We ran r²SCAN+rVV10 with HSE06 band edges on Pm-3m K3OI(100) on P-4m2 AlInP2(100) [zincblende (110)] and found that its hole barrier from K3OI into AlInP2 is 0.57 eV and its electron barrier from AlInP2 into K3OI is 0.74 eV.

When Fm-3m K2SiF6(110) on a P2_1/c La2Si2O7(011) substrate is calculated with r²SCAN+rVV10 with HSE06 band edges, the hole barrier from K2SiF6 into La2Si2O7 is -3.46 eV and the electron barrier from La2Si2O7 into K2SiF6 is -0.21 eV.

When R-3m NaYS2(10-14) on a P4/nmm LaCuOS(001) substrate is calculated with r²SCAN+rVV10 with HSE06 band edges, the hole barrier from NaYS2 into LaCuOS is -1.29 eV and the electron barrier from LaCuOS into NaYS2 is -0.96 eV.

We ran r²SCAN+rVV10 with HSE06 band edges on P4_2/mcm AgTaF6(110) on a Pm-3m SrTiO3(110) substrate and found that its hole barrier from AgTaF6 into SrTiO3 is -0.44 eV and its electron barrier from SrTiO3 into AgTaF6 is 1.42 eV.

We ran r²SCAN+rVV10 with HSE06 band edges on P4mm BaTiO3(110) on a Fm-3m CdO(100) substrate and found that its hole barrier from BaTiO3 into CdO is -1.29 eV and its electron barrier from CdO into BaTiO3 is 1.11 eV.

When F-43m AlAs(110) on a F-43m BeTe(110) substrate is calculated with r²SCAN+rVV10 with dielectric-dependent hybrid r²SCAN band edges, the hole barrier from AlAs into BeTe is -0.23 eV.

When Pca2_1 CoAsS(010) on an I-4 Cu2ZnSnS4(100) substrate is calculated with r²SCAN+rVV10 with HSE06 band edges, the hole barrier from CoAsS into Cu2ZnSnS4 is -0.14 eV and the electron barrier from Cu2ZnSnS4 into CoAsS is 0.32 eV.

When I-4 ZnGa2Se4(100) on P63/mmc CuAlO2(10-10) is calculated with r²SCAN+rVV10 with HSE06 band edges, the hole barrier from ZnGa2Se4 into CuAlO2 is 0.02 eV and the electron barrier from CuAlO2 into ZnGa2Se4 is -1.06 eV.